DFT results

Q: What does rev-vdW-DF2 give for In2Sb2S3Te3 in P2/m, no. 10 (+2.4% [100]/[010] shear strain)?
A: The density of states within about 0.2 eV of the Fermi level is 0.229 states/eV per atom, the energy relative to the unstrained cell is 1.218 meV/atom and the shear stress is 0.586 GPa.

Q: What does DFT-r2SCAN give for cadmium zinc telluride (Cd2ZnTe3) in Immm, no. 71?
A: The density of states within about 0.2 eV of the Fermi level is 0.437 states/eV per atom.

Task: estimate the mBEEF result for Ti2Fe2RhPdAl2 in P-4m2, no. 115.
Answer: density of states within about 0.2 eV of the Fermi level 0.312 states/eV per atom, spin polarisation near the Fermi level 86.95 % and largest spin moment on one atom 1.043 μB

Task: estimate the rVV10 result for AuAlTeSe in P4mm, no. 99 (at p = 2 GPa).
Answer: density of states within about 0.2 eV of the Fermi level 0.245 states/eV per atom